DFT results

Calculations on an O atom (bonded to 1 In and 2 Ga; to 3 In and 1 Ga without the defect; 3.45 Å from the defect) at an O vacancy holding two H (charge 0; as two H on metals; the missing O was bonded to 2 In and 2 Ga; nearest metals Ga at 1.6 Å, Ga at 1.9 Å, In at 2.9 Å, In at 3.4 Å and In at 3.5 Å) in amorphous In-Ga-Zn-O (In:Ga:Zn = 3:2:1) with LAK on r2SCAN geometries (remark: such values missed their lab check; a learned potential made the glass; includes a lasting rearrangement of the glass) yield a ¹⁷O C_Q of 3.79 MHz.
Calculations on a Ga atom (bonded to 5 O; to 4 O without the defect; 2.50 Å from the defect) at interstitial H (charge +1; as a hydroxyl; nearest metals Ga at 2.3 Å, Ga at 2.5 Å, Ga at 2.5 Å, Ga at 2.9 Å and Zn at 3.0 Å) in amorphous In-Ga-Zn-O (In:Ga:Zn = 2:3:1) with HSE06 on r2SCAN geometries (remark: such values missed their lab check; a learned potential made the glass; includes a lasting rearrangement of the glass) yield a ⁷¹Ga quadrupolar coupling constant C_Q of -5.7 MHz.
With r2SCAN+rVV10, we obtain for the reaction Ga(C2H5)3(g) + H* → Ga(C2H5)2* + C2H6(g) (exchange with a surface group; the molecule's C atom bonds to the surface group's H atom, and the rest of the molecule stays on the surface) at a surface P atom on H-covered, 2×2-reconstructed In0.5Ga0.5P(001) surface (one H atom per surface dimer, 1.28 nm² supercell) (remark: one random arrangement of the alloy) a ΔE_ZPE of the intrinsic activation barrier (adsorbed state → TS) of -0.07 eV, a ZPE contribution to the saddle-point energy relative to the separated reactants of -0.06 eV, a ΔE_ZPE of adsorption, prior to reaction of 0.01 eV and a zero-point vibrational contribution to the energy of reaction, from isolated reactants to isolated products of 0.06 eV.
With r2SCAN+rVV10, we obtain for Ba- and Mo-codoped o-ZrO2 (Pca2₁), Ba at 3.12% and Mo at 3.12% of the cation sublattice (σ = 0, Zr30BaMoO64 SQS (one configuration), homogeneous P reversal through Pbcm, O anions traversing the metal planes) a mean anion–cation relative displacement of 0.713 Å and a path-averaged Z* per anion of -2.03 e.
Calculations on the point defect Al_Si in zircon-type ZrSiO4 (μ_tot(q = +1) = 2 μB, μ_tot(q = 0) = 1 μB) with DD-r2SCAN (remark: the same atoms are lower as another defect) yield an E(0/+1) - E_VBM of 0.92 eV and an E_CBM - E(0/+1) of 6.76 eV.
With r2SCAN + transition-state theory, we obtain for oxygen vacancy in amorphous In–Ga–Zn–O (In:Ga:Zn = 10:1:1) (N = 177 atoms, sample 7) (remark: a learned potential made the glass; not checked against measurements; the highest saddle's energy is only estimated; corrected for the glass's own relaxation) a log10 of the defect diffusion coefficient in cm²/s at 200 °C, with the Fermi level at the CBM and trapping at charge 0 of -14.6.
Calculations on a surface Cu atom (bonded to O, and to N of the adsorbate; 0.3 Å below the adsorbate-free surface's top heavy atom) beside intact adsorbed SiMe3(NMe2) on bare, unpassivated (111) Cu2O (adsorbed at an areal density of 0.81/nm²) with r2SCAN on r2SCAN+rVV10 geometries (remark: another termination may be more stable; the surface is metastable, as it has a lower form) yield a Bader atomic charge q(Cu) in the electronic ground state of 0.53 e and a final-state Bader charge of Cu, including the core-hole charge of 1.10 e.
With HSE06 on r2SCAN geometries, we obtain for hexagonal ZnO (zinc monoxide) in P6_3mc, #186 (wurtzite phase, tensile loading in the [2-1-10] direction under 4 GPa constant confining pressure, remaining stresses relaxed, stress and strain measured from the hydrostatically compressed state) (remark: not checked against measurements) a theoretical tensile strength (estimated at the strain of the r2SCAN stress peak) of 15.6 GPa.
With r2SCAN+rVV10, we obtain for a surface Hf atom (bonded to 4 O and 2 F, and to O of the adsorbate; 1.0 Å below the adsorbate-free surface's top heavy atom) beside reacted hexafluoroacetylacetone (enol) (split into C5HF6O2 (on Hf) and H (on O)) on fluorinated monoclinic HfO2(001) with 7.6 × 10¹⁴ bridging F atoms/cm² (adsorbed at an areal density of 0.95/nm²) (remark: one of several forms of this termination; the surface is metastable, as it has a lower form; other products may be lower) a d_min(Hf–O) of 1.94 Å, a maximum bond distance r_max(Hf–O) of 2.31 Å, a d_min(Hf–F) of 2.10 Å, a maximum bond distance r_max(Hf–F) of 2.17 Å and a bond length between surface Hf and adsorbate O of 2.16 Å.
With DFT (PBEsol), we obtain for the band of the Si-O stretch of OH bonded to Si (mixed with the motion of the slab's own bonds; bend of OH bonded to Si; the higher in wavenumber of 2 such; one mode per cell) at the reacting site before the step B-O-H* + Hf(NMe2)4 → B-O-Hf(NMe2)3* + HNMe2 (earlier: BCl3 binds at O-H and loses Cl as HCl, then H2O replaces the grafted group's Cl with OH, releasing HCl (twice)) on OH-terminated α-cristobalite SiO2(101) with 4.9 single Si-OH groups per nm² (cell area 1.6 nm²) (remark: not checked against measurements; rough, from few k-points) an integrated IR absorption intensity per cell, summed over both in-plane polarisations of 100 km/mol.
With r2SCAN with a full core hole, we obtain for an O atom (neighbours Zn at 1.92 Å (which has 4 O), In at 2.04 Å (4 O), In at 2.11 Å (5 O); 3.0 Å from the defect) at an O vacancy (charge 0; the missing O was bonded to 2 In and 1 Ga; nearest metals Ga at 1.6 Å, In at 1.8 Å, In at 2.4 Å, Ga at 3.4 Å and In at 3.6 Å) in a-InGaZnO4 at a low density of 4.75 g/cm³ (1 eV line broadening, absolute energy scale set by the measured peak of ZnO) (remark: not checked against measurements; a learned potential made the glass) an O K-edge XANES peak height (absolute cross section, peak 1 of 3) of 0.94 Mb, an O K-edge XANES peak height (absolute cross section, 2nd of 3 peaks) of 0.66 Mb and an O K-edge absorption cross section at the 3rd of 3 peaks of 0.39 Mb.
Calculations on the N_O–Ge_La pair in hexagonal lanthanum(III) oxide (charge 0, on the O site with 4 La at 2.37 to 2.45 Å, atom: N with 1 Ge at 1.80 Å and 3 La at 2.49 to 2.67 Å, part of the defect) with r2SCAN ΔSCF (remark: such values missed their lab check) yield a N 1s core-level binding energy shift relative to substitutional N on the O site in charge state -1 of 1.20 eV, an initial-state term of ΔEB(N 1s) (reference: N on the O site, defect charge -1) of 0.99 eV and a final-state screening term in ΔEB(N 1s) relative to N_O(q = -1) of 0.21 eV.